Computed values

amorphous oxide with a metal composition of In:Ga:Zn = 1:1:2, O atom (neighbours Zn at 1.90 Å (which has 4 O), Zn at 2.17 Å (5 O), In at 2.20 Å (4 O), In at 2.34 Å (6 O); 2.48 Å from the defect) at interstitial H (charge -1; as H on metal; nearest metals Zn at 1.8 Å, In at 1.9 Å, Zn at 2.9 Å, Ga at 3.0 Å and Zn at 3.2 Å); LAK on r²SCAN geometries (remark: such values missed their lab check; a learned potential made the glass; usually not the lowest form at this charge); ¹⁷O quadrupolar coupling constant C_Q 2.86 MHz; η$_Q$ 0.18
amorphous oxide with a metal composition of In:Ga:Zn = 4:1:1, O atom (bonded to 3 In and 1 Zn at 2.06 to 2.34 Å), quenched sample no. 3, free of defects; DFT (r2SCAN) (remark: such values missed their lab check; a learned potential made the glass; the sign means little, as η is near 1); ¹⁷O quadrupolar coupling constant C_Q -2.01 MHz; η$_Q$ 0.98
amorphous InGaZnO4, O atom (bonded to 1 In, 1 Ga and 2 Zn; 3.86 Å from the defect) at interstitial H (charge +1; as a hydroxyl; nearest metals Zn at 2.2 Å, In at 2.6 Å, Ga at 2.7 Å, In at 2.8 Å and Ga at 2.9 Å); HSE06 on r²SCAN geometries (remark: such values missed their lab check; a learned potential made the glass); ¹⁷O quadrupolar coupling constant C_Q -2.23 MHz
amorphous oxide with a metal composition of In:Ga:Zn = 2:1:2, O atom (bonded to 2 In and 1 Ga; to 2 In, 1 Ga and 1 Zn without the defect; 2.26 Å from the defect) at an O vacancy holding two H (charge +2; as one H on metal and a hydroxyl; the missing O was bonded to 2 In, 1 Ga and 1 Zn; nearest metals Zn at 1.9 Å, In at 2.2 Å, Ga at 2.4 Å, In at 2.6 Å and Zn at 3.2 Å); DFT (r2SCAN) (remark: such values missed their lab check; a learned potential made the glass); ¹⁷O quadrupolar coupling constant C_Q 4.82 MHz; η$_Q$ 0.48
amorphous oxide with a metal composition of In:Ga:Zn = 1:3:2, O atom (bonded to 1 In and 2 Ga at 1.82 to 2.36 Å), quenched sample no. 4, free of defects; HSE06 on r²SCAN geometries (remark: such values missed their lab check; a learned potential made the glass; the sign means little, as η is near 1); ¹⁷O quadrupolar coupling constant C_Q -4.95 MHz
amorphous indium-zinc oxide (2:1 In:Zn), O atom (bonded to 3 In; 3.71 Å from the defect) at interstitial H (charge +1; as a hydroxyl; nearest metals In at 2.6 Å, Zn at 2.6 Å, In at 2.7 Å, In at 3.1 Å and In at 3.2 Å); LAK on r²SCAN geometries (remark: such values missed their lab check; a learned potential made the glass; includes a lasting rearrangement of the glass); ¹⁷O quadrupolar coupling constant C_Q 4.41 MHz
amorphous oxide with a metal composition of In:Ga:Zn = 3:1:2, O atom (bonded to 2 In, 1 Ga and 1 Zn; 2.87 Å from the defect) at an O vacancy holding one H (charge +1; as H on metal; the missing O was bonded to 3 In; nearest metals In at 2.0 Å, In at 2.0 Å, In at 2.2 Å, Ga at 3.5 Å and Zn at 3.7 Å); DFT (r2SCAN) (remark: such values missed their lab check; a learned potential made the glass); ¹⁷O quadrupolar coupling constant C_Q 2.83 MHz; η$_Q$ 0.52
amorphous Ga2O3, O atom (bonded to 3 Ga; 2.99 Å from the defect) at an O vacancy holding one H (charge -1; as H on metal; the missing O was bonded to 3 Ga; nearest metals Ga at 1.5 Å, Ga at 1.7 Å, Ga at 2.2 Å, Ga at 2.9 Å and Ga at 3.4 Å); LAK on r²SCAN geometries (remark: such values missed their lab check; a learned potential made the glass; metals trap two of the electrons, and in HSE06 such forms are almost never as stable as charge +1; includes a lasting rearrangement of the glass); ¹⁷O quadrupolar coupling constant C_Q 3.28 MHz
amorphous In-Ga-Zn oxide (In:Ga:Zn = 5:1:6), O atom (bonded to 1 In and 3 Zn; 2.53 Å from the defect) (the higher in coupling of 2 such) at interstitial H (charge -1; as H on metal; nearest metals In at 1.9 Å, Zn at 1.9 Å, Zn at 2.4 Å, In at 2.5 Å and Ga at 3.2 Å); HSE06 on r²SCAN geometries (remark: such values missed their lab check; a learned potential made the glass; usually not the lowest form at this charge); ¹⁷O quadrupolar coupling constant C_Q 1.24 MHz
amorphous oxide with a metal composition of In:Ga:Zn = 1:1:4, O atom (bonded to 1 Ga and 2 Zn; to 1 In, 1 Ga and 1 Zn without the defect; 3.57 Å from the defect) at interstitial H (charge +1; as a hydroxyl; nearest metals In at 2.5 Å, Zn at 2.5 Å, Zn at 2.5 Å, Zn at 2.7 Å and In at 2.8 Å); HSE06 on r²SCAN geometries (remark: such values missed their lab check; a learned potential made the glass; includes a lasting rearrangement of the glass); ¹⁷O quadrupolar coupling constant C_Q 4.10 MHz
amorphous oxide with a metal composition of In:Ga:Zn = 2:1:1, O atom (bonded to 2 In, 1 Ga and 1 Zn; 3.21 Å from the defect) at an O vacancy holding one H (charge -1; as H on metal; the missing O was bonded to 1 In and 2 Ga; nearest metals Ga at 1.8 Å, In at 2.1 Å, Ga at 2.7 Å, In at 3.2 Å and Zn at 3.3 Å); LAK on r²SCAN geometries (remark: such values missed their lab check; a learned potential made the glass; it may ionize in a larger cell; metals trap two of the electrons, and in HSE06 such forms are almost never as stable as charge +1; includes a lasting rearrangement of the glass); ¹⁷O quadrupolar coupling constant C_Q -2.35 MHz
amorphous oxide with a metal composition of In:Ga:Zn = 3:2:1, O atom (bonded to 3 In and 1 Zn at 1.93 to 2.27 Å), quenched sample no. 1, free of defects; DFT (r2SCAN) (remark: such values missed their lab check; a learned potential made the glass); ¹⁷O quadrupolar coupling constant C_Q 1.83 MHz; η$_Q$ 0.40
amorphous oxide with a metal composition of In:Ga:Zn = 4:2:3, O atom (bonded to 2 In and 1 Ga at 1.88 to 2.17 Å), quenched sample no. 4, free of defects; LAK on r²SCAN geometries (remark: such values missed their lab check; a learned potential made the glass); ¹⁷O quadrupolar coupling constant C_Q 3.69 MHz
amorphous indium-gallium oxide (1:5 In:Ga), O atom (bonded to 3 Ga at 1.88 to 2.05 Å), quenched sample no. 1, free of defects; r²SCAN with semicore states (remark: such values missed their lab check; a learned potential made the glass); ¹⁷O quadrupolar coupling constant C_Q 3.07 MHz